DFT results

crystal  space group  case  measured  functional  remark  result
molybdenum thallium selenide (Mo3TlSe3)  P63/m  (0001)-oriented surface, 8.9 Å thick film  -  GGA-PBEsol  -  work function Φ 4.42 eV
ordered Al0.25In0.75P  P-43m  neutral interstitial Li (Li_i), 32-atom supercell, elemental reference states  -  GGA-PBEsol  -  formation energy 0.28 eV
Zn2NCl  R3m  atomically thin sheet, 3-layer-thick film  -  PBE+D3(BJ)  doubtful  work function Φ 3.42 eV
ordered Sn0.5Si0.5  I-4m2  -  -  GGA-PBE  -  volume 21.9 Å3/atom
Bi2Te3  -  neutral Te vacancy (3-fold site) in a sheet, 35-atom cell  -  HSE  -  EA 4.32 eV
famatinite Cu3SbS4  I-42m  W substituting for Sb, 1 in 4  -  GGA-PBEsol  -  substitution energy -0.54 eV
zinc-blende cadmium(II) sulfide  F-43m  -  band gap 2.4 eV (sphalerite)  r²SCAN  -  calculated E_g 1.54 eV
berndtite (tin(IV) sulfide)  P-3m1  atomically thin sheet, 4-layer-thick film  bulk SnS2 (CdI2 type (C6), P-3m1): smallest direct gap 2.88 eV (direct transition, optical absorption)  GLLB-SC  -  calculated minimum direct band gap 2.821 eV